With r²SCAN, we obtain for AgInSeS in I212121 a formation energy of the most stable exchange antisite pair of 1.10 eV.
With r²SCAN, we obtain for PtY4Te in Pnma a formation energy of the most stable exchange antisite pair of 1.53 eV.
Calculations on ordered In0.5Al0.5O in R-3m with r²SCAN yield a formation energy of the most stable exchange antisite pair of 3.52 eV.
Calculations on Sc5AsTe5 in C2/m with r²SCAN+rVV10 yield a formation energy of the most stable exchange antisite pair of 0.34 eV.
With r²SCAN+rVV10, we obtain for Cu2GeTe3 in Imm2 a formation energy of the most stable exchange antisite pair of 0.96 eV.
Calculations on Rb2SiAs2 in Ibam with r²SCAN yield a formation energy of the most stable exchange antisite pair of 2.49 eV.
Calculations on half-Heusler SnNiHf with r²SCAN (remark: another defect is cheaper) yield a formation energy of the most stable exchange antisite pair of 4.81 eV.
Calculations on Sc3LaSe6 in P2_1/m with r²SCAN+rVV10 yield a formation energy of the most stable exchange antisite pair of 0.97 eV.
Calculations on chalcopyrite InAgTe2 with r²SCAN+rVV10 yield a formation energy of the most stable exchange antisite pair of 0.84 eV.
Calculations on U2Re in C2/m with r²SCAN yield a formation energy of the most stable exchange antisite pair of 1.42 eV.
Calculations on Sn4PtRh2 in C2/m (elements: metals) with r²SCAN yield a formation energy of the most stable exchange antisite pair of 0.21 eV.
With r²SCAN, we obtain for Pa3LiO8 in Pm-3m (elements: metals) a formation energy of the most stable exchange antisite pair of 1.14 eV.
With r²SCAN, we obtain for PbSrS2 in R-3m a formation energy of the most stable exchange antisite pair of -0.18 eV.
Calculations on L12 AlNi3 with r²SCAN yield a formation energy of the most stable exchange antisite pair of 1.09 eV.
Calculations on InSc3O in Pm-3m with r²SCAN+rVV10 yield a formation energy of the most stable exchange antisite pair of 3.91 eV.
With r²SCAN, we obtain for D03 Fe3Ge a formation energy of the most stable exchange antisite pair of 0.28 eV.
With r²SCAN, we obtain for RhNi12Fe3 in P4/mmm a formation energy of the most stable exchange antisite pair of -0.12 eV.
With r²SCAN+rVV10, we obtain for B3 AlSb a formation energy of the most stable exchange antisite pair of 2.64 eV.
With r²SCAN, we obtain for AlRh2 in Pnma a formation energy of the most stable exchange antisite pair of 1.34 eV.
Calculations on kesterite ZnAg2GeS4 in I-4 with r²SCAN yield a formation energy of the most stable exchange antisite pair of 0.57 eV.